Simulation summary

With ωB97X-D3(BJ), we obtain for the reactant complex of the gas-phase addition Nb((CH3)3CN)(N(CH3)2)3 + BH3 → NbH(BH2NC(CH3)3)(N(CH3)2)3 (spin multiplicity 1) a B-H distance (bond that the reaction breaks) of 1.26 Å, a B-H Mayer bond order (bond that the reaction breaks) of 0.77, a Nb-H distance (bond that the reaction forms) of 2.15 Å, a Nb-H Mayer bond order (bond that the reaction forms) of 0.19, a B-N distance (bond that the reaction forms) of 3.65 Å and a B-N Mayer bond order (bond that the reaction forms) of 0.00.